{"formula": "MoTa3As3P (010)", "sg": "Cm, monoclinic", "case": "6.7 Å film", "xc": "HSE", "remark": "doubtful: it includes the strain energy of another functional's geometry", "γ_surf [J/m^2]": 2.48}
{"formula": "LaZn3Si", "sg": "I4mm", "case": "(100) surface, 4.2 Å film", "xc": "r2SCAN+SOC", "remark": "doubtful: it includes the strain energy of another functional's geometry", "γ_surf [J/m^2]": 1.25}
{"formula": "Cu3Au (110)", "sg": "Pmmm, orthorhombic", "case": "8.6 Å film", "xc": "MS0", "remark": "doubtful: it includes the strain energy of another functional's geometry", "γ_surf [J/m^2]": 1.29}
{"formula": "TaNiGe", "sg": "Pnma", "case": "(001) surface, 14.2 Å film", "xc": "optB86b-vdW", "remark": "doubtful: it includes the strain energy of another functional's geometry", "γ_surf [J/m^2]": 2.65}
{"formula": "Hf2CN (001)", "sg": "I41/amd, tetragonal", "case": "9.1 Å film", "xc": "PET-OMat-S (machine-learned potential)", "γ_surf [J/m^2]": 1.39}
{"formula": "CoRh (001)", "sg": "C2/m, monoclinic", "case": "4.3 Å film", "xc": "r²SCAN", "remark": "doubtful: it includes the strain energy of another functional's geometry", "γ_surf [J/m^2]": 2.23}
{"formula": "In2BP3 (100)", "sg": "I-4m2, tetragonal", "case": "7.5 Å film", "xc": "r2SCAN+D3(BJ)", "remark": "doubtful: it includes the strain energy of another functional's geometry", "γ_surf [J/m^2]": 0.73}
{"formula": "NbScB3 (001)", "sg": "Cmcm, orthorhombic", "case": "10.9 Å film", "xc": "r2SCAN+D3(BJ)", "remark": "doubtful: it includes the strain energy of another functional's geometry", "γ_surf [J/m^2]": 3.74}
{"formula": "AgCa2N (001)", "sg": "Cmcm, orthorhombic", "case": "4.9 Å film", "xc": "HSE", "remark": "doubtful: it includes the strain energy of another functional's geometry", "γ_surf [J/m^2]": 0.56}
{"formula": "Ir4La8Ba (110)", "sg": "C2/m, monoclinic", "case": "8.2 Å film", "xc": "r²SCAN", "remark": "doubtful: it includes the strain energy of another functional's geometry", "γ_surf [J/m^2]": 0.82}
{"formula": "Pd5Se2 (001)", "sg": "C2/c, monoclinic", "case": "10.9 Å film", "xc": "GGA-PBEsol", "γ_surf [J/m^2]": 0.92}
{"formula": "Y3RhNi", "sg": "P21/m", "case": "(010) surface, 11.8 Å film", "xc": "GGA-PBEsol", "γ_surf [J/m^2]": 1.28}
{"formula": "Cu2RhBa (11-20)", "sg": "R3m, rhombohedral", "case": "8.6 Å film", "xc": "r2SCAN+SOC", "remark": "doubtful: it includes the strain energy of another functional's geometry", "γ_surf [J/m^2]": 1.00}
{"formula": "La2Se3 (010)", "sg": "P21/m, monoclinic", "case": "10.6 Å film", "xc": "r²SCAN", "γ_surf [J/m^2]": 0.72}
{"formula": "ordered Mg0.5Hg0.5Se (010)", "sg": "Cm, monoclinic", "case": "4.3 Å film", "xc": "r²SCAN", "γ_surf [J/m^2]": 0.30}
{"formula": "Ti3SnC", "sg": "P4/mbm", "case": "(100) surface, 5.9 Å film", "xc": "LDA", "remark": "doubtful: it includes the strain energy of another functional's geometry", "γ_surf [J/m^2]": 2.41}